Calculated properties

| formula | space group | system | functional | number of unpaired electrons (q = 0) | number of unpaired electrons (q = -1) |
|---|---|---|---|---|---|
| Zn4P6N12S | I-43m | N_S center | r2SCAN with HSE06 band edges | 1 | 0.00 |